First-principles data

r2SCAN run on Cs2ReF6 (#164) finished: modulus of rigidity (G) = 12.2 GPa, modulus of elasticity = 31.5 GPa, negative ratio of transverse to axial strain = 0.30, density ρ = 5.52 g/cm^3, K = 25.2 GPa, universal anisotropy index A^U = 0.35
r2SCAN+rVV10 run on AgTaTe4 (#2) finished: ρλ figure of merit along the worst transport axis = 141 ×10⁻¹⁶ Ω m²
r2SCAN run on LaAg2O4 (#15) finished: bulk-to-shear modulus ratio = 3.14, longitudinal wave velocity = 5.16 km s⁻¹, transverse sound velocity = 2.44 km s⁻¹, v_m = 2.74 km s⁻¹, Θ_D = 341 K, lower limit of lattice thermal conductivity = 0.97 W/(m·K)
r2SCAN+rVV10 run on C26H36Cd2N2Se6 (P-1) finished: Bader volume averaged over N sites = 7.3 Å³, Bader volume averaged over H sites = 6.5 Å³, Bader volume averaged over Cd sites = 20.4 Å³, Bader volume averaged over C sites = 10.8 Å³, Bader volume averaged over Se sites = 35.2 Å³
r2SCAN run on Ca6Cu16N (#229) finished: bulk modulus B = 88 GPa
r2SCAN run on ThMnPN (#129) finished: formation enthalpy = -1.5 eV atom⁻¹
r2SCAN+rVV10 run on In6Te7 (#11) finished: number of 5s electrons per indium atom in filled states = 1.3, centre of gravity of the occupied In 5s states with respect to the Fermi energy = -5.21 eV, number of 5p electrons per indium atom in filled states = 1.7, number of 5s electrons per tellurium atom in filled states = 1.7, centre of gravity of the occupied Te 5s states with respect to the Fermi energy = -11.05 eV, number of 5p electrons per tellurium atom in filled states = 4.3
r2SCAN+U run on Na2CoFeF8 (#65) finished: Co NQCC (absolute value) = 124 MHz, highest-frequency Co NQR line = 26.5 MHz, iron electric field gradient (V_zz) = -8.87 ×10²¹ V/m², Fe-site field-gradient asymmetry parameter = 0.77
r2SCAN run on MnSc7Cl12 (#148) finished: NN Mn–Sc separation = 2.39 Å, NN Sc–Cl separation = 2.52 Å
r2SCAN run on Sc4Rh2PtSn (#166) finished: density of states at the Fermi level with spin-orbit coupling = 0.40 per eV per atom
r2SCAN run on Co5Ir (#65) (remark: metallic, and in good metals electrons carry most of the heat) finished: bulk-to-shear modulus ratio = 2.09, longitudinal wave velocity = 5.44 km s⁻¹, transverse sound velocity = 2.94 km s⁻¹, v_m = 3.28 km s⁻¹, Θ_D = 431 K, lower limit of lattice thermal conductivity = 1.2 W/(m·K)
r2SCAN run on La2MnNi9 (#123) finished: net magnetization = 0.5 μ_B/atom